Calculated properties

Crystal; Symmetry; Method; Total magnetic moment per atom [Bohr magnetons per atom]
BaCaFe4O7; Pna21; r2SCAN+U; 0.0
triclinic Ag3Cu3P2S8; P1, triclinic; DFT-r2SCAN; 0.0
trigonal Ti2In2N; P-3m1, trigonal; DFT-r2SCAN; 0.0
trigonal MgZn4Te5; P3m1, trigonal; r2SCAN+rVV10; 0.0
orthorhombic Ti4SiN2; Cmcm, orthorhombic; DFT-r2SCAN; 0.0
monoclinic discandium trisulfide; C2/m, monoclinic; DFT-r2SCAN; 0.0
tetragonal barium molybdate(VI); -; PBE0; 0.0
tetragonal RbZn4P3; P4/mmm, tetragonal; LAK; 0.0